Simulation summary

HSE06-D3(BJ)//r2SCAN+rVV10 gives the reaction O-SiH(NMe2)2* + H2O → O-Si(NMe2)2(OH)* + H2 (co-reactant's ligand exchange; following O-H* + SiH(NMe2)3 → O-SiH(NMe2)2* + HNMe2; the grafted Si is bonded to one O of the surface) on OH-terminated α-cristobalite SiO₂(101) with 4.9 OH nm⁻² as single silanols (lateral cell size 1.63 nm²) (remark: not checked against measurements; includes a rearrangement after desorption) a desorption energy of the gaseous product of -0.41 eV.